Computed values

gaseous GaCl3(NCMe), name: (acetonitrile)trichlorogallium / G0W0@ωB97X-D3(BJ)//ωB97X-D3(BJ) (remark: not checked against measurements) / binding energy of occupied level 14, counted from the highest, with levels of like energy grouped: 27.2 eV / binding energy of occupied level 15, counted from the highest, with levels of like energy grouped: 31.0 eV
single adatom of Nb at a step of type A (square microfacet) on Pd(111) / transition-state theory on PBEsol (remark: the same calculation in r2SCAN+rVV10 missed its lab check on barriers; the adatom is metastable, as it's lower once it enters or rearranges the surface) / k_edge per path for hopping along the step foot (T = 25 °C): 0.094 s⁻¹ / k_edge per path for hopping along the step foot (T = 100 °C): 52 s⁻¹ / k_edge per path for hopping along the step foot (T = 250 °C): 69000 s⁻¹ / k_edge per path for hopping along the step foot (T = 400 °C): 3.8e+06 s⁻¹
NbAs (001) surface (I4₁md, no. 109), NbAs-type structure, 17.6 Å slab, relaxed in the 1×1 cell, cut between atomic planes 1.97 Å apart, with Nb outermost on one side and As on the other / r2SCAN meta-GGA (remark: r2SCAN probably overstates the clean faces' magnetism; the clean faces are a reconstruction, which may need heat to form) / WF (on the side cut with Nb outermost): 4.38 eV / WF (on the side cut with As outermost): 5.33 eV
an N dangling bond (backed by two Si) with added H near the interface of Si3N4 on the polar faces of Al0.25Ga0.75N, 2.8 Å into the amorphous Si3N4 from interface 1, the metal face, (0001), of Al0.25Ga0.75N against Si3N4 / TASK (remark: one site in one model; one charge is only metastable; the glass itself may hold the carrier; a lower structure may be missing; the carrier is trapped on other atoms nearby; the same calculation in HSE06 missed its lab check) / Et − Ev (+1/0), Al₀.₂₅Ga₀.₇₅N: 0.31 eV
amorphous In-Ga-Zn oxide (In:Ga:Zn = 2:1:2), O atom (bonded to 1 In, 1 Ga and 1 Zn at 1.84 to 2.11 Å), defect-free, quenched sample 5 / r2SCAN with semicore states (remark: such values missed their lab check; a learned potential made the glass) / C_Q (e²qQ/h) of ¹⁷O: 5.56 MHz
polar orthorhombic (Pca21) HfO2 with Cr on 12.5% of the cation sites and compensating vacancies on 3.12% of the O sites, stress-free, one quasi-random Hf28Cr4O62 cell, uniform polarization reversal with oxygen crossing the cation planes, through Pbcm / DFT (PBEsol) (remark: not checked against measurements; includes an atom's hop to another site) / polarization reversal barrier: 161.2 meV per formula unit / energy difference between the reversed and initial states at fixed dopant positions: 19.9 meV per formula unit / spontaneous polarisation along c, taken as half the switched charge: 74.9 μC/cm²
insertion RuCl₄(g) + SiCl₂(g) → Ru(SiCl₃)Cl₃(g) / ωB97X-D3(BJ) (remark: a ground state's spin is unsure) / reaction entropy ΔSr (298 K, 1 bar): -178.7 J/(mol K) / zero-point energy correction to the reaction enthalpy: 7.7 kJ mol⁻¹
In-Zn-O in the amorphous phase (In:Zn at. ratio 1:2), In atom (bonded to 5 O; 3.65 Å from the defect) at an O vacancy holding one H (charge +1; as H on metal; the missing O was bonded to 2 In and 2 Zn; nearest metals Zn at 2.0 Å, In at 2.1 Å, Zn at 2.1 Å, In at 2.5 Å and Zn at 2.9 Å) / HSE06 on r2SCAN geometries (remark: such values missed their lab check, which had only other elements; a learned potential made the glass; the sign means little, as η is near 1) / ¹¹⁵In quadrupole coupling C_Q (eQV_zz/h): -113 MHz
GaN(101̄0) (one NH₂ per top Ga, one H per top N) after HCl adsorption of 8.1 nm⁻², 0.99 nm² cell / HSE06//r2SCAN+rVV10 / vacuum potential energy step change from the unmodified surface, relative to the deep-slab potential: 1.81 eV
low-density a-InGaZnO₄ model with ρ = 5.53 g·cm⁻³, metal with a share of the trapped electrons at an O vacancy (charge 0) / HSE06 on r2SCAN geometries (remark: such values missed their lab check, which had only other elements; a learned potential made the glass; some sites may ionize in a larger cell; some sites include a lasting rearrangement of the glass) / mean absolute nuclear quadrupole coupling constant C_Q of indium-115 across 26 sites where that atom is indium: 285 MHz / smallest ¹¹⁵In NMR quadrupolar coupling magnitude C_Q among 26 sites where the atom in question is indium: 101 MHz / ¹¹⁵In nuclear quadrupole coupling constant C_Q (absolute value, maximum over 26 indium sites): 459 MHz / SD (1σ) of abs(C_Q) for ¹¹⁵In over 26 In sites: 89 MHz
the aqueous cleavage of the Ge-O bond of Ge(OH)3-OSiH3 (a cluster model of SiGe's oxide) by HF, 2 further explicit waters, etchant at 1 mol/L, associative path / ωB97M-V/SMD//B3LYP-D4 (remark: this method missed its lab check) / product complex (PC) electronic energy relative to infinitely separated reactants: -43.1 kJ mol⁻¹
reaction Rh(acac)(cod)* → Rh(cyclo[CH2CH2CHCHCH2CHCHCH])(acac)* + H* on Rh(111) precovered with 15.9 Zn per nm², 1.57 nm² cell, acac: acetylacetonate, cod: 1,5-cyclooctadiene / optB88-vdW//rev-vdW-DF2 (remark: the same calculation in rev-vdW-DF2 missed its lab check on clean surfaces' barriers; it binds differently on the clean surface) / transition-state energy relative to that on the clean surface, both referenced to the gas phase: 2.37 eV
hydroxylated anatase TiO₂ (001) facet with 4.7 singly coordinated OH groups per nm², surface Ti atom (bonded to 5 O, and to O of the adsorbate; 1.5 Å below the adsorbate-free surface's top heavy atom) beside the adsorbed product of the step O-Ti(OMe)3* + H2O → O-Ti(OH)(OMe)2* + MeOH (earlier: Ti(OMe)4 monomer binds at O-H and loses OMe as MeOH), coverage 0.78 per nm² / r2SCAN ΔSCF on r2SCAN+rVV10 geometries (remark: its lab check passed, but had no case like this; the real surface's full reconstruction is left out; the product may have lower forms; less sure for a transition metal in a compound) / Ti 2p3/2 core-level shift with respect to the substrate line: -0.08 eV / Ti 2p3/2 core-level shift excluding final-state screening, relative to the same line of the substrate: -0.10 eV / final-state relaxation term in BE(Ti 2p3/2) − BE(substrate Ti 2p3/2): 0.02 eV
reaction Mo(N(CH3)2)4* → Mo(CH3NCH2)(N(CH3)2)3* + H* on Si-terminated tetragonal MoSi2(112) precovered with 4.8 CH3 per nm², 1.65 nm² cell / harmonic transition-state theory on RPBE//rev-vdW-DF2 (remark: the barrier may be too high, as the path starts above the reactants' lowest state; may be too fast, as any rise to the separated fragments isn't counted) / log₁₀ of the reaction probability per gas-surface collision at 300 °C, without blocking by the layer: -42.6
tin at the coincidence-lattice interface between the (110) face of Mo and the (0001) face of Ti, one solute atom per 1.05 nm², matched at 15:14 surface cells, rotated by 0.4°, Ti strained by 1.4% and -0.6% / RPBE (remark: the same calculation in r2SCAN missed its lab check; an idealized interface, with no sites tried inside the Ti; the partner has distorted; a lower, rearranged form isn't counted; the host has moments that may be an artifact) / Rice-Wang strengthening energy per solute atom (positive = strengthening, negative = embrittling), solute remaining on the Ti surface: -1.14 eV
PtSe₂-supported PtSSe layer (Se-Pt-S bottom to top) under the AbC AcB → AbC BaC sliding transition, sites lettered from the bottom, anions in capitals, strained to a common lattice / optB86b-vdW (remark: not checked against measurements; sensitive to the choice of valence shells) / layer–layer binding energy per unit area, AbC BaC stacked: 23.90 meV/Å² / sliding barrier out of AbC BaC stacking: 28.53 meV per unit cell / energy barrier per unit area for interlayer sliding away from AbC BaC stacking: 2.451 meV/Å² / sliding barrier out of AbC AcB stacking: 26.31 meV per unit cell / ideal interlayer shear strength for sliding from AbC BaC stacking: 586 MPa